Calculated properties

- GaVO₄ (gallium vanadate) [Cmmm]: LDA volume 9.7 Å³/atom
- MnRu₄Ge₃ [I4/mmm]: optB88-vdW volume 13.9 Å³/atom
- PdAg2O [Cmcm]: PBEsol volume 14.3 Å³/atom
- CaZrN₂ [R3̄m]: HSE06 volume 13.2 Å³/atom
- IrPd₂ [I4/mmm], at a pressure of 4 GPa: PBEsol volume 14.1 Å³/atom
- Ba₄YSbSe₈ [Cmmm]: r²SCAN volume 32.9 Å³/atom
- RbKLiSb [P-6m2]: SevenNet-l3i5 (machine-learned potential) volume 36.4 Å³/atom
- Sr₂Ni₂SiGe₅ [Amm2]: MACE-MPA-0 (machine-learned potential) volume 19.3 Å³/atom